Simulation summary

DFT-r2SCAN predicts that interstitial lithium (Liᵢ) diffusion in Ta [Im3̄m] (remark: this method missed its lab check) has a highest saddle-point energy relative to the substitutional solute of 2.29 eV.
optB86b-vdW on r2SCAN geometries gives Be migration by the interstitial mechanism in Ti [P63/mmc] (remark: the same calculation in r2SCAN missed its lab check) a highest saddle-point energy relative to the substitutional solute of 1.84 eV.
PBEsol on r2SCAN geometries gives interstitial manganese (Mnᵢ) diffusion in Zr [P6₃/mmc] (remark: the same calculation in r2SCAN missed its lab check) a highest saddle-point energy relative to the substitutional solute of 0.66 eV.